DFT results

N on Se's site in free-standing monolayer 2H-WSe2 / DFT-HSE06 (remark: such values missed their lab check) / (+1/0) thermodynamic transition level above the valence band edge -0.20 eV / (+1/0) thermodynamic transition level below the conduction band edge 2.28 eV / ε(+1/0) vs. vacuum -5.67 eV / (0/−1) thermodynamic transition level above the valence band edge 0.83 eV / (0/−1) thermodynamic transition level below the conduction band edge 1.25 eV / ε(0/-1) vs. vacuum -4.65 eV
SOCl2 on a Si(100)-(2×1) slab whose dimer atoms each carry one Cl, coverage 0.85 per nm², reacted: split into SCl2 (unbound) and O (on Si), 1 S-O bond opened / HSE06-D3//r2SCAN+rVV10 (remark: not checked against measurements; other products may be lower) / reactive adsorption energy from the gas (negative if exothermic) -2.66 eV